BaSrSnTiO6 (F-43m, cubic) / DFT-PBEsol (remark: doubtful) / hole mass (harmonic mean over directions) 1.086 m_e
(11-20)-oriented CoPtNi3 surface (R3m, rhombohedral), 3.9-Å-thick slab / DFT-HSE06 / work function 4.46 eV
(11-20)-oriented SrPtSb surface (P-6m2, hexagonal), 11.3-Å-thick slab / DFT-HSE06 / density of states within about 0.2 eV of the Fermi level 0.347 states/eV per atom
NbV2 (P63/mmc), Ti substituting for V (6-fold site), 1 in 24 / DFT-PBEsol / density of states within about 0.4 eV of the Fermi level 1.050 states/eV per atom
CaMgGe4O10 (Pmc2_1, orthorhombic) / rigid-ion Morse (force field) / shear modulus (Hill average) 77.37 GPa / Young's modulus (Hill average) 201.2 GPa / highest zone-centre vibration of the computed cell 939.2 cm⁻¹ / energy of mixing from CaGe2O5 and MgGe2O5 in the Pbam structure 4.822 meV/atom / Poisson's ratio (Hill average) 0.301 / longitudinal speed of sound in a polycrystal 7.379 km/s
Ga5As3Te3 (Pmm2, orthorhombic), neutral tellurium vacancy (3-fold site), 66-atom supercell / SOGGA / density of states within about 0.4 eV of the Fermi level 0.104 states/eV per atom
ordered Rb0.5K0.5Au (Amm2, orthorhombic) / DFT-PBEsol / bulk modulus 18 GPa
Ge2SnF8 (C2/m, monoclinic), 2D sheet, 2-layer stack / r²SCAN+rVV10+SOC / electron affinity 3.38 eV
quaternary Heusler CrFeCoGe / DFT-PBEsol / formation energy -0.11 eV per atom
In4Al3P3As4 (Cm, monoclinic), lead atom occupying an indium lattice site (site 3 of 4), 1 out of 12 / DFT (LDA) (remark: doubtful) / net spin moment of the cell 0.001 μB / largest spin moment on one atom 0.000 μB
stannite-type Cu2HgGeS4, silicon atom occupying a mercury lattice site, 1 out of 4 / DFT (LDA) (remark: doubtful: it includes the strain energy of another functional's geometry) / substitution energy 0.65 eV
(001)-oriented MnNi2 surface (I4_1/amd, tetragonal), 5.4-Å-thick slab / PBEsol+SOC / density of states within about 0.2 eV of the Fermi level 1.308 states/eV per atom / largest spin moment on one atom 3.570 μB / largest orbital moment on one atom, in size 0.023 μB